Calculated properties

compound  case  theory  remark  result
amorphous SiO₂ with 4.1×10¹⁴ OH/cm²  reaction RuCpEt(CO)2 → Ru(C5H5)Et(CO)* + CO (RuCpEt(CO)2 = dicarbonyl(cyclopentadienyl)(ethyl)ruthenium) at a full inhibitor layer of (dimethylamino)trimethylsilane (bound by SiMe3(NMe2) + H* → SiC3H9* + C2H7N; 2.8 per nm²), 1.45 nm² slab cell, gas phase at 10 Pa  transition-state theory on rev-vdW-DF2//r²SCAN+rVV10  not checked against measurements; from a constrained structure, not a true saddle; one patch of a glass that a learned potential made; the final products' energy is unknown; the slab has a lower form; with estimated vibrations  log10 of the net rate per site in s⁻¹ at 150 °C, ignoring competing reactions -53.1; log10 of the net rate per site in s⁻¹ at 250 °C, ignoring competing reactions -43.1; log10 of the net rate per site in s⁻¹ at 350 °C, ignoring competing reactions -36.3
clean (0001) facet of Ru  reaction HfCp(OMe)3 → C8H13HfO3* + H* (by C-H scission; HfCp(OMe)3 = (cyclopentadienyl)trimethoxohafnium) at a full inhibitor layer of (dimethylamino)trimethylsilane (bound by SiMe3(NMe2) → SiC5H14N* + ½ H2; 1.9 per nm²), less one molecule per cell,, 1.57 nm² slab cell, gas phase at 10 Pa  transition-state theory on r²SCAN+rVV10  not checked against measurements; an unconfirmed saddle; assumes that the H is carried off; with estimated vibrations  log10 of the net rate per site in s⁻¹ at 150 °C, ignoring competing reactions 4.1; log10 of the net rate per site in s⁻¹ at 250 °C, ignoring competing reactions 4.1; log10 of the net rate per site in s⁻¹ at 350 °C, ignoring competing reactions 4.1
amorphous Si3N4 with 4.3 NH2 and 4.3 NH per nm²  reaction N-H* + GeCl4 → N-GeCl3* + HCl, 1.16 nm² cell, gas at 10 Pa  transition-state theory on rev-vdW-DF2//r²SCAN+rVV10  this method missed its lab check on sticking probabilities; includes a surface proton's move; its edge-sharing tetrahedra may be unusually reactive; one patch of a glass that a learned potential made; the adsorbed by-product has given its proton to another atom; the slab has a lower form  log10 of the net rate per site in s⁻¹ at 150 °C, ignoring competing reactions 1.7; log10 of the net rate per site in s⁻¹ at 250 °C, ignoring competing reactions 1.2; log10 of the net rate per site in s⁻¹ at 350 °C, ignoring competing reactions 0.9; log10 of the net rate per site in s⁻¹ at 450 °C, ignoring competing reactions 0.7
amorphous HfO₂ with 6.7×10¹⁴ OH/cm²  reaction O-H* + HfCl4 → O-HfCl3* + HCl at a full inhibitor layer of methanesulfonic acid (bound by MeSO3H + OH* → CH3SO3* + H2O; 4.2 per nm²), less one molecule per cell,, 1.19 nm² slab cell, gas phase at 10 Pa  transition-state theory on r²SCAN+rVV10  not checked against measurements; one patch of a glass that a learned potential made; the reference layer relaxed to a lower form; with estimated vibrations  log10 of the net rate per site in s⁻¹ at 150 °C, ignoring competing reactions 3.7; log10 of the net rate per site in s⁻¹ at 250 °C, ignoring competing reactions 3.7; log10 of the net rate per site in s⁻¹ at 350 °C, ignoring competing reactions 3.2